Computed values

r2SCAN gives carbon dioxide (#180) (under an applied pressure of 12 GPa) a lattice parameter a of 4.175 Å, a unit cell dimension c of 4.586 Å, a density of 3.168 g/cc, a mean nearest-neighbor separation of 1.368 Å, a min. C–1NN distance of 1.368 Å and a longest center-to-vertex distance in the C coordination polyhedron of 1.368 Å. When CO2 (cubic, Pa-3) at ambient pressure is measured, the density is 1.56 g/cm³ (194 K). PBE predicts that ZnCo2Tm2Be (#11) has a lattice parameter a of 6.645 Å, a lattice constant b of 3.959 Å, a unit cell dimension c of 7.310 Å and a conventional-cell β of 92.40 deg. PBE+U predicts that HfGd2O5 (#63) has a lattice parameter a of 4.147 Å, a lattice constant b of 11.46 Å and a unit cell dimension c of 10.99 Å. LDA predicts that GaAuTe2 (#156) has a lattice parameter a of 4.392 Å, a unit cell dimension c of 7.055 Å, a density of 7.353 g/cc, a mean nearest-neighbor separation of 2.636 Å, a min. Te–1NN distance of 2.590 Å and a longest center-to-vertex distance in the Te coordination polyhedron of 2.752 Å. PBEsol gives AgLi5Cl6 (#164) (-3% uniaxial strain parallel to [1-100]) a lattice parameter a of 3.542 Å, a unit cell dimension c of 18.13 Å, a density of 2.939 g/cc, a mean nearest-neighbor separation of 2.511 Å, a min. Cl–1NN distance of 2.489 Å and a longest center-to-vertex distance in the Cl coordination polyhedron of 2.738 Å. r2SCAN gives ordered Hg0.25Zn0.75Se0.5Te0.5 (#25) ((001)-plane biaxial strain: -0.5%) a lattice parameter a of 4.213 Å, a lattice constant b of 4.232 Å, a unit cell dimension c of 12.14 Å, a density of 6.209 g/cc, a mean nearest-neighbor separation of 2.550 Å and a min. Hg–1NN distance of 2.680 Å. PBE predicts that ordered ScIn0.5Ga0.5O3 (#146) has a lattice parameter a of 5.333 Å, a unit cell dimension c of 14.32 Å, a density of 5.232 g/cc, a mean nearest-neighbor separation of 2.038 Å, a min. Ga–1NN distance of 1.982 Å and a longest center-to-vertex distance in the Ga coordination polyhedron of 2.123 Å. PBE+D3(BJ) predicts that Mo2WTaSe8 (#187) has a lattice parameter a of 3.317 Å, a unit cell dimension c of 25.39 Å, a density of 8.159 g/cc, a mean nearest-neighbor separation of 2.547 Å, a min. W–1NN distance of 2.542 Å and a longest center-to-vertex distance in the W coordination polyhedron of 2.542 Å.